crystal & symmetry & functional & result \\
\hline
TiNiPr2O6 & Fm-3m, cubic & GGA-PBEsol & largest atomic spin magnetic moment 2.030 μB \\
Ni3Pt3CoFe & P-4m2, tetragonal & revPBE & net magnetization 1.06 Bohr magnetons per atom \\